DFT results

formula	space group	system	functional	remark	result
zinc-blende InAs	F-43m	Na on In's site	r2SCAN+rVV10	-	Bader charge of the Na atom (defect charge -1) 0.79 e
YAG (YAG)	Ia$\bar{3}$d, No. 230	Na substitutional on Al, lattice site of multiplicity 16 and Wyckoff letter a, bonded to 6 O, bond lengths averaging 1.92 Å	r2SCAN	-	Bader charge of the Na atom (defect charge 0) 0.85 e; Bader charge of the Na atom (defect charge -2) 0.85 e
2H-molybdenum diselenide	P6$_{3}$/mmc, No. 194	Na substitutional on Mo	r2SCAN+rVV10	-	Bader charge of the Na atom (defect charge +1) 0.80 e; Bader charge of the Na atom (defect charge 0) 0.80 e; Bader charge of the Na atom (defect charge -1) 0.80 e; Bader charge of the Na atom (defect charge -2) 0.80 e
rhombohedral lithium niobate	R3c, No. 161	Na substitutional on Li	r2SCAN	this charge state isn't settled	Bader charge of the Na atom (defect charge +4) 0.87 e; Bader charge of the Na atom (defect charge +3) 0.88 e; Bader charge of the Na atom (defect charge 0) 0.86 e
rhombohedral YOF	R-3m	interstitial Na	r2SCAN	this charge state isn't settled; may be far off, from a poor partition	Bader charge of the Na atom (defect charge +1) 0.86 e; Bader charge of the Na atom (defect charge -1) 0.86 e
HfO2	P42/nmc	interstitial Na	r2SCAN	this charge state isn't settled	Bader charge of the Na atom (defect charge +1) 0.82 e; Bader charge of the Na atom (defect charge -1) 0.82 e
alpha-GeTe	R3m	interstitial Na	r2SCAN+rVV10	-	Bader charge of the Na atom (defect charge +1) 0.80 e
zinc oxide (ZnO)	-	Na substitutional on Zn	r2SCAN	-	Bader charge of the Na atom (defect charge -1) 0.85 e